DFT results

According to DFT-r2SCAN, Zr3RuSi3 [Pnma] has a density of 6.40 g/cm3, a formation energy with respect to competing phases of 14 meV atom⁻¹, an E_coh of 6.31 eV per atom and a D(E_F) of 0.51 per eV per atom.
According to r²SCANh, ordered Mg0.875Cd0.0625Zn0.0625O [P4/mmm] has a ΔE_f of -2.76 eV per atom.
At the DFT-r2SCAN level, cesium dithionate (Cs2S2O6) [P63mc] shows a shear modulus of 8 GPa and a modulus of elasticity of 21 GPa. Experiment gives Cs2S2O6 (hexagonal) a shear modulus of 7.66 GPa (293 K, Hill average of single-crystal constants, optical).
According to RPBE, LiAg3In [P21/m] (remark: −0.40 eV and −0.37 eV on other faces) has a ΔE_ads(OH) at the RPBE level of -0.19 eV.
According to DFT-HSE06, KLi2BN2 [I4/mmm] has a computed E_g of 4.43 eV.
According to DFT-HSE06, Mg2Ga2Te2S3 [P-3m1] has a computed E_g of 2.05 eV.
At the DFT-HSE06 level, ordered ZnGe0.5Si0.5N2 [Pmn21] shows a computed smallest direct gap of 3.52 eV, a density of 5.53 g/cm3 and a formation energy with respect to competing phases of 41 meV atom⁻¹.
According to DFT-r2SCAN, Ta2RhH2 [I4/mmm] has a ΔE_f of -0.33 eV per atom.